HSE06 hybrid DFT run on O interstitial near the amorphous SiO2/amorphous InGaZnO4 interface, a-InGaZnO4, distance to interface 1: 4.7 Å, bonded neighbors at q = +2: 1 In, 1 O, 1 Zn, at q = -2: 1 Ga, 1 In, 1 Zn (remark: one site in one model; not converged with the cell's size; its depth differs with its charge; this method missed its lab check; includes rebonding) finished: charge transition level above the a-InGaZnO4 VBM for +1 → 0, at the fixed geometry of the initial charge state = 3.46 eV, reorganisation energy released in charge state 0 after vertical charge transition from +1 = 2.19 eV, ΔQ = (Σ mi ΔR_i²)^½ between charge states +1 and 0 = 19.8 amu^½ Å